- tetragonal LaPd$_{4}$Zn$_{8}$ (space group I4/mmm, #139): r2SCAN interband ε2 (3 eV) 8.8, interband ε2 (5 eV) 6.4